## an O vacancy with added 2 H near the interface of SiO2 on Si(001) (model 2), 1.4 Å into the amorphous SiO2 from interface 1
HSE results
remark: one site in one model; not checked against measurements
binding energy (positive if bound) relative to 2 separate atoms of interstitial H 5.3 Å into the amorphous SiO2 (Fermi level at the VBM of Si): 2.27 eV
binding energy (positive if bound) relative to 2 separate atoms of interstitial H 5.3 Å into the amorphous SiO2 (Fermi level at mid-gap of Si): 3.39 eV
binding energy (positive if bound) relative to 2 separate atoms of interstitial H 5.3 Å into the amorphous SiO2 (Fermi level at the CBM of Si): 3.65 eV